DFT results

Crystal & System & Theory & Remark & Result \\
\hline
hydroxylated α-Al2O3(0001), with 15.3 bridging OH per nm² & Al atom (in C4H10AlO4; bonded to 2 O, and to 3 O of the surface) of the adsorbed product of the step O-AlMe(OiPr)* + O3 → O-Al(OiPr)(OOOMe)* (earlier: AlMe2(OiPr) monomer binds at O-H and loses Me as CH4), coverage 0.73 per nm² & r2SCAN ΔSCF on r2SCAN+rVV10 geometries & not checked against measurements; the product may have lower forms & core-level Al 2p3/2 binding-energy shift (relative to Al bonded to O and 2 C in gaseous AlMe2(OiPr)) -1.58 eV; initial-state part of the Al 2p3/2 shift (relative to Al bonded to O and 2 C in gaseous AlMe2(OiPr)) -0.65 eV; final-state (screening) part of the Al 2p3/2 shift (relative to Al bonded to O and 2 C in gaseous AlMe2(OiPr)) -0.93 eV \\
AlN(0001) slab with three F adatoms per four first-layer Al atoms & surface Al atom (bonded to 3 N, and to Br of the adsorbate; 1.7 Å below the adsorbate-free surface's top heavy atom) beside reacted HBr (split into Br (on Al) and H (on F)), θ = 1.00 nm⁻² & PBEsol ΔSCF on r2SCAN+rVV10 geometries & its lab check passed, but had no case like this; the slab has an unscreened polarization field; the slab's own field lowers the top's lines by roughly 0.55 eV against the substrate's; other products may be lower & core-level Al 2p3/2 binding-energy shift (relative to the substrate's own line) 0.24 eV \\